At the r²SCAN level, a ZrCd(001) slab (space group P4/nmm) shows a vacuum work function of 3.5 eV.
At the r²SCAN level, Sr5Bi3O (space group I4/mcm) shows an atomic volume of 34 Å³ per atom.
At the TASK level, CaTi2O5 (space group Pmmn) shows a calculated difference between the minimum direct gap and the fundamental gap with the TASK functional of 0.00 eV.
At the r²SCAN level, a Sc2BiP(10-14) slab (space group R-3m) shows a surface energy γ of 0.6 J m-2.
According to HSE06, Li2Ti4O9 (space group P-3c1) has an E_form of -3.0 eV/atom.
At the r²SCAN level, Sn(CO3)2 (space group Pa-3) shows an incompressibility of 74 GPa.
At the r²SCAN level, CsCl-type LaAg (space group Pm-3m) shows an E_form of -0.3 eV/atom.
At the r²SCAN level, Ca2Al3Ge (space group R-3m) shows a 300 K resistivity of 8-nm-wide square nanowires from r2SCAN, corrected for spin-orbit interaction where applicable of 30.4 μΩ-cm, a τ_Drude (300 K, r2SCAN, SOC-corrected where applicable) of 10.5 fs, an electrical resistivity due to phonon scattering at 77 K in the Ziman approximation, using r2SCAN with any correction for spin-orbit interaction of 2.37 μΩ-cm, a plasma frequency (r2SCAN, with any SOC correction) of 4.92 eV, a r2SCAN phonon-limited temperature coefficient of resistivity α at 300 K with any correction for spin-orbit coupling of 0.379 % per K and a resistivity anisotropy ρ_max/ρ_min (r2SCAN, with any spin-orbit correction) of 1.21.
At the r²SCAN level, a Ba3Au4Sn4(101) slab (space group Immm) shows a vacuum work function of 2.7 eV.
According to r²SCAN+rVV10, BiTeO4 (space group Cc) has a maximum thickness-extensional electromechanical coupling k_t² of 11.1 %, a d33,max of 29.83 pC/N, a maximum longitudinal piezoelectric stress coefficient of 2.86 C/m2, a maximum effective transverse piezoelectric coefficient e31,f of 3.53 C/m2, a maximum longitudinal piezoelectric voltage coefficient of 75.8 mV m/N and a maximum energy harvesting figure of merit e31,f²/ε of 32.5 GPa.
At the r²SCAN, averaged at 300 K, over all directions level, TiW2O8 (space group C2/c) shows a direction-averaged hole mass of 2.83 m₀.
According to Meep, on r²SCAN, AgAuZn2 (space group Fm-3m) has a 248 nm extinction ratio as a wire-grid polarizer of 12.7 dB and a wire-grid transmission for the passed polarisation at 248 nm of 39 %.
According to r²SCAN+U, Ni2Co(PO4)2 (space group P21) has a shear elastic modulus of 57 GPa and a Young modulus of 145 GPa.
According to Boltzmann equation in r²SCAN, Cu2MgGeSeS3 (space group Cm) has a Wigner coherence term as a fraction of the total lattice thermal conductivity at 300 K (r2SCAN, Boltzmann transport) of 2.60 %, a lattice thermal conductivity anisotropy ratio κ_max/κ_min at 300 K (BTE, r2SCAN) of 1.13, a minimum principal component of κph(300 K) from the BTE at the r²SCAN level of 5.08 W/(m·K), an average frequency-normalised phonon linewidth at 300 K (Boltzmann transport, r2SCAN) of 2.91 % and a Tr(κL)/3 (r2SCAN, T = 300 K) of 5.4 W/(m·K).
At the r²SCAN level, the (110) surface of CaCr4C4 (space group I4/m) shows a surface energy γ of 1.8 J m-2.
According to r²SCAN, HgCdSeS (space group R3m) has an atomic volume of 27 Å³ per atom.
According to r²SCAN, a Ti3SiC2(10-12) slab (space group P63/mmc) has a surface energy γ of 2.4 J m-2.
According to r²SCAN+U, Na6Cu9(PO4)8 (space group P-1) has a shear elastic modulus of 38 GPa and a Young modulus of 96 GPa.
At the r²SCAN level, ordered Mg0.2Hg0.8Te (space group I-4m2) shows a high-frequency dielectric constant ε∞ (r2SCAN) of 12.90.
At the r²SCAN level, ZrTi2Fe9 (space group R-3m) shows a shear elastic modulus of 92 GPa and a Young modulus of 230 GPa.
At the r²SCAN level, a Sc3MgRh4(01-15) slab (space group R-3m) shows a vacuum work function of 3.6 eV.
According to r²SCAN, CaNdAl3O7 (space group Cmm2) has an incompressibility of 122 GPa.
At the HSE06 level, γ-B shows a calculated direct band gap of 2.38 eV, a theoretical density of 2.60 g/cm³ and a signed distance to the hull of all other phases (positive above) of 31 meV atom⁻¹. When it is measured, the band gap is 2.1 eV (γ (orthorhombic)) and the density is 2.52 g/cm³ (γ (orthorhombic)).
At the r²SCAN+rVV10 level, a ScInSe3(010) slab (space group Cmc21) shows an ionization potential (IP) of 6.5 eV.